Simulation summary

At the r²SCAN level, GeHfO8Si2 (#35) shows a m_e* of 0.48 m₀.
At the MGGAC level, PbZn3S2Se2 (Pm) shows a m_e* of 0.54 m₀.
At the GFN1-xTB (tight binding) level, B2NP (#26) shows a m_e* of 2.10 m₀.
At the GGA-PBEsol level, AuCsKP (#11) (remark: doubtful) shows a m_e* of 0.33 m₀.
According to WC, LuNbO4 (#216) has a m_e* of 1.01 m₀.
At the PBEsol+D3(BJ) level, Cs2HgPbCl6 (Fm-3m) shows a m_e* of 0.29 m₀.
At the MVS level, ScInN2 (I41/amd) shows a m_e* of 0.58 m₀.
At the HLE16 level, InKO2 (#194) shows a m_e* of 0.46 m₀.
According to DFT-LDA, AgAlTe2 (#115) has a m_e* of 0.09 m₀.
At the r²SCAN level, B3InN4 (#215) shows a m_e* of 0.82 m₀.
According to mBEEF, Pb3HfTi2O9 (P4mm) (remark: doubtful: it relaxed to a cell whose proportions differ from the given one's by over 8%) has a m_e* of 1.08 m₀.
According to mTASK, Mg4SiGeO8 (F-43m) has a m_e* of 0.41 m₀.
According to DFT-LDA, Bi4S7Sn (#164) has a m_e* of 0.22 m₀.
At the LDA+SOC level, CaMgPH (P4/nmm) shows a m_e* of 0.39 m₀.
At the GGA-PBEsol level, Ba2Ag2O3 (C2/m) shows a m_e* of 0.68 m₀.
At the r2SCAN+D3(BJ) level, AsIn2O8Ta (#65) (remark: doubtful) shows a m_e* of 0.59 m₀.
At the DFT-LDA level, Bi2CaO2S2 (#8) shows a m_e* of 0.38 m₀.
According to GGA-PBEsol, O7Pb2Sb2 (#74) has a m_e* of 0.81 m₀.
At the PBEsol+D3 level, Ca4As2HI (R-3m) shows a m_e* of 0.60 m₀.
At the rev-vdW-DF2 level, Al3CuSb2Te2 (#115) shows a m_e* of 0.09 m₀.
At the r2SCAN+D3(BJ) level, Br3ClHf2Se4 (#1) (remark: doubtful) shows a m_e* of 1.50 m₀.
At the GGA-PBEsol level, Cd2SeTe (#115) shows a m_e* of 0.04 m₀.
According to GLLB-SC, MgSSeTe2Zn3 (#25) has a m_e* of 0.17 m₀.
According to PBEsol+U+D4, CaCu2SiTe4 (I-42m) has a m_e* of 0.46 m₀.
According to r²SCAN, CdCl3ISr (#160) has a m_e* of 0.56 m₀.
At the r2SCAN+D3(BJ) level, In2PbBr6 (R3) shows a m_e* of 0.50 m₀.
At the WC level, Cu2NaSe2Tl (#164) (remark: doubtful: the gap is so narrow that the bands may be inverted) shows a m_e* of 0.05 m₀.
According to r²SCAN, Cd4O8SiSn (#216) has a m_e* of 0.23 m₀.
At the r²SCAN level, Ba2CaGeTe4 (P2/m) (remark: doubtful) shows a m_e* of 0.43 m₀.
At the HSE level, AlBr6Cs2Na (#225) shows a m_e* of 0.35 m₀.
According to r²SCAN, AsLiRuZr (#216) has a m_e* of 0.38 m₀.
At the r²SCAN level, AuCaRbS2 (#67) shows a m_e* of 0.63 m₀.